Task: estimate the r²SCAN result for In₃Al₃AsP₅ in Cm, monoclinic.
Answer: volume 23.4 Å³ per atom